amorphous SiO2 with 4.1 OH per nm², band of the O-H stretch of hydrogen-bonded OH bonded to Si (the 2nd highest in wavenumber of 3 such; one mode per cell) at the reacting site before the step O-H* + (O)2Hf(NEtMe)2* → (O)3Hf(NEtMe)* + HNEtMe (earlier: Hf(NEtMe)4 binds at O-H and loses NEtMe as HNEtMe, then the grafted group loses NEtMe as HNEtMe to another O-H), 1.5 nm² cell by r2SCAN+rVV10 (remark: not checked against measurements; one small patch, and a learned potential made the glass) -> surface-normal component of the infrared intensity per cell 20 km/mol